Calculated properties

| crystal | symmetry | system | functional | result |
|---|---|---|---|---|
| InScN2 | P3m1 | - | PBEsol | shear modulus (VRH average) 46.87 GPa; Hill-averaged Young's modulus 126.4 GPa; elastic stiffness coefficient c11 224.5 GPa; elastic stiffness coefficient c12 124.1 GPa; elastic stiffness coefficient c13 106.7 GPa |
| NiAs-type barium oxide | - | (0001) in-plane biaxial strain of +1% | MACE-MPA-0 (machine-learned potential) | average volume per atom 22.0 Å^3/atom |